Formula	Symmetry	Theory	Remark	Alloy formation enthalpy from the C2/c parent compounds LaBiO4 and LaSbO4 [meV/atom]
monoclinic Bi1 La2 O8 Sb1	C2	rSCAN	doubtful: it includes the strain energy of another functional's geometry	6.783